- NbTaC2 (P-6m2): PBE density of states within about 0.2 eV of the Fermi energy 0.450 states/eV per atom, average Fermi velocity 5.910 10⁵ m/s
- CsCl-type PdAl: r2SCAN density of states within about 0.2 eV of the Fermi energy 0.297 states/eV per atom